First-principles data

Compound  Symmetry  Functional  Remark  Orientationally averaged effective hole mass (harmonic average) [m_e]
Na₂MgZnSTe₂  Cm  PBEsol  doubtful  0.538